## an N vacancy near the interface of SiO2 on the polar faces of GaN, 0.7 Å into the GaN from interface 2, the N face, (000-1), of GaN against SiO2, at a site bonded to 3 Ga + 1 Si
DFT-r2SCAN results
remark: one site in one model; shallow levels aren't counted; the defect moves or rebonds away from this site; includes a wider rearrangement of the stack
energetically favoured charge state with E_F at the top of the GaN valence band: 3 e
equilibrium charge state with E_F at the conduction band edge of GaN: 1 e

## missing nitrogen atom near the interface of Al0.5Ga0.5N coherently grown on GaN(0001), 1.5 Å into Al0.5Ga0.5N from interface 2, N-face (000-1) GaN against Al0.5Ga0.5N, site bonded to 2 Al + 2 Ga
HISS results
remark: one site in one model; shallow levels aren't counted
energetically favoured charge state with E_F at the top of the GaN valence band: 3 e
equilibrium charge state with E_F at the conduction band edge of GaN: -1 e

## an N vacancy with added F near the interface of Si3N4 on the polar faces of GaN, 1.2 Å into the amorphous Si3N4 from interface 1, the Ga face, (0001), of GaN against Si3N4
HISS results
remark: one site in one model; shallow levels aren't counted
energetically favoured charge state with E_F at the top of the GaN valence band: 2 e
equilibrium charge state with E_F at the conduction band edge of GaN: 0.00 e

## Ga vacancy decorated with 2 H atoms near the Al2O3/GaN(0001) interface, Ga-face GaN(0001)/Al2O3, interface no. 1, 3.4 Å on the GaN side
DFT-HSE06 results
remark: one site in one model; shallow levels aren't counted; includes a wider rearrangement of the stack
energetically favoured charge state with E_F at the top of the GaN valence band: 5 e
equilibrium charge state with E_F at the conduction band edge of GaN: -1 e